Simulation summary

r2SCAN with HSE06 band edges run on B-Ta2O5 [C2/c, no. 15], vanadium substituting for tantalum (remark: further charges may be stable) finished: (0/-) defect level above the top of the valence band = 2.70 eV, (0/-) defect level below the bottom of the conduction band = 1.99 eV, (-/2-) defect level above the top of the valence band = 3.39 eV, (-/2-) defect level below the bottom of the conduction band = 1.30 eV, (2-/3-) defect level above the top of the valence band = 4.18 eV, (2-/3-) defect level below the bottom of the conduction band = 0.51 eV